{"formula": "PdFe₃", "sg": "R3̄m", "xc": "DFT (PBEsol)", "net magnetic moment [μB per atom]": 2.08}
{"formula": "FePtNi₆", "sg": "P4/mmm", "xc": "LAK", "net magnetic moment [μB per atom]": 1.02}